Simulation summary

Calculations on BiLu₂SbO₈ (C2, monoclinic) with PBEsol yield a harmonic mean of the directional hole effective masses of 2.938 mₑ, a Hill-averaged shear modulus G_H of 67.54 GPa, a VRH Young's modulus of 176.4 GPa, a largest normal-mode wavenumber at the simulation cell's Brillouin-zone center of 673.9 cm-1, a mixing energy relative to LuBiO₄ and LuSbO₄ in the C2/c structure of 6.719 meV atom⁻¹ and a ν_VRH of 0.306. With PBEsol, we obtain for monoclinic gadolinium sesquioxide a net magnetic moment μ of 2.8 μ_B/atom. Calculations on MoTa₄ (R3̄m, rhombohedral) with OFR2 yield a DOS within ~0.2 eV of E_F of 1.081 states/eV per atom. Calculations on In₂TlRbCl₄ (P2/m, monoclinic) ((010) biaxial strain, ε = +3.6%) with r2SCAN yield a cell parameter a of 8.188 Å, a b of 4.391 Å, a lattice parameter c of 8.193 Å, a crystal density of 3.955 g/cm³, a mean nearest-neighbour (NN) spacing of 3.214 Å and a distance from indium to the closest atom in its first coordination shell of 3.193 Å. With Stillinger-Weber (force field), we obtain for Hg₃ZnTe₄ (Amm2, orthorhombic) a V/N of 32 Å³ per atom. With LDA, we obtain for Ca3Cd2As4 (C2/m) a DOS within ~0.2 eV of E_F of 0.135 states/eV per atom. Calculations on ScRhZn4 (F-43m) with r2SCAN (remark: without LO-TO splitting) yield a highest phonon wavenumber at q = 0 (without LO–TO splitting) of 342 cm-1. Calculations on ZnPd₃Ag₂ (P4/mmm, tetragonal) with PBEsol yield an incompressibility of 158 GPa.